Calculated properties

Calculations on a neutral H interstitial in Hf4InN3 (space group P63/mmc) (48-atom cell) with HSE (remark: doubtful) yield a DOS near EF (about ±0.4 eV) of 0.207 states/eV per atom.

Calculations on a Se substitutional on S (Se_S) (site 1 of 3) in hexagonal digallium trisulfide (site fraction 1/18) with GGA-PBEsol yield a substitutional energy of 0.27 eV.

With DFT-LDA, we obtain for a Sn substitutional on Sc (Sn_Sc) in yttrium scandium aluminum nitride (YScAl2N4) (space group P2/m, no. 10) (site fraction 1/4) (remark: doubtful: it includes the strain energy of another functional's geometry) a substitutional energy of 5.70 eV.

With HSE06+D3(BJ), we obtain for AuAsS4 (space group P-1, no. 2) a computed widest gap in the density of states around EF of 1.925 eV and a computed HOMO-LUMO energy gap ΔEHL of 1.925 eV.

Calculations on a Mo substitutional on Pd (Mo_Pd) in L12 Cu3Pd (25% Mo substitution) with TM yield a DOS near EF (about ±0.4 eV) of 0.629 states/eV per atom.

Calculations on a neutral missing Li atom (v_Li) in rubidium lithium aluminum hydride (Rb2LiAlH6) (space group P-3m1, no. 164) (simulation box of 60 atoms) with HSE yield a computed widest gap in the density of states around EF of 3.257 eV, a computed HOMO-LUMO energy gap ΔEHL of 0.000 eV, a net spin magnetic moment per cell of 1 Bohr magnetons and a maximum site-projected spin moment of 0.039 Bohr magnetons.

With r²SCAN, we obtain for GaSrP2O8 (space group C2/m, no. 12) an a-axis length of 7.980 Å, a cell parameter along the b axis of 5.173 Å, a length of lattice vector c of 7.374 Å, a density ρ of 3.794 g/cm^3, a mean nearest-neighbour distance of 1.649 Å and an average distance between Ga and its 6 nearest neighbours of 1.956 Å.

With GGA-PBEsol, we obtain for In substituting for Pd (site 1 of 4) in VPd9Al2 (space group P4/mmm) (1 in 36) a substitutional energy of -0.30 eV.

With GGA-PBEsol, we obtain for a neutral missing Ti atom (v_Ti) in hafnium titanium germanide (HfTiGe) (space group P31m, no. 157) (simulation box of 27 atoms) a DOS near EF (about ±0.4 eV) of 0.790 states/eV per atom.

With HSE, we obtain for Rh2LaB2N (space group I4/mmm, no. 139) a computed band gap of 0.00 eV.

With vdW-DF, we obtain for a (100)-oriented surface of VRh intermetallic (space group Cmmm, no. 65) (8.6 Å slab) a computed band gap of 0.00 eV.

With HSE, we obtain for niobium gallium fluoride (NbGaF6) (space group P312, no. 149) a computed widest gap in the density of states around EF of 4.162 eV and a computed HOMO-LUMO energy gap ΔEHL of 4.162 eV.